Calculated properties

Within r²SCAN, tetragonal Fe$_{6}$Co$_{2}$PtNi (P4mm) is found to have a density of states within about 0.4 eV of the Fermi energy of 0.535 states/eV per atom, a spin polarisation near the Fermi level of -51.76 % and a maximum atom-resolved spin moment of 3.261 μB.
Within r²SCAN, a (110) slab of tetragonal Mn$_{4}$CuAl$_{5}$ (P4/mmm) (slab thickness = 5.8 Å) is found to have a density of states within about 0.2 eV of the Fermi energy of 0.498 states/eV per atom, a spin polarisation near the Fermi level of -49.77 % and a maximum atom-resolved spin moment of 3.896 μB.